Simulation summary

r2SCAN run on triclinic MnGa2S2Se2 (space group P1) finished: total magnetic moment per atom = 0.71 μB/atom